DFT results

PET-OMat-S (machine-learned potential) gives Li<sub>2</sub>Ni<sub>3</sub>Si (space group R-3m, No. 166) a formation energy from the elements of -0.32 eV atom⁻¹.
MS-B86bl predicts that Cu<sub>2</sub>In (space group Cmcm, No. 63) (pressure: 2 GPa) has a DOS near E<sub>F</sub> (about ±0.2 eV) of 0.277 states/eV per atom.
hybrid DFT (HSE06) gives K<sub>2</sub>GaH<sub>5</sub> (space group P4/mmm, No. 123) a computed band gap E<sub>g</sub> of 2.06 eV.
DFT (r2SCAN) gives Ag2SnGeAs2 (space group P1) a formation energy from the elements of 0.13 eV atom⁻¹.